DFT results

Crystal & Space group & Theory & Magnitude of the valence-band spin splitting [meV] & Valence-band spin-splitting coefficient α [eV Å] & SOC-induced conduction-band spin splitting [meV] & CB spin-splitting coefficient α [eV Å] \\
\hline
AgScSnSe3 & Cmcm & r2SCAN + spin-orbit coupling & 0.00 & 0.00 & 0.00 & 0.00 \\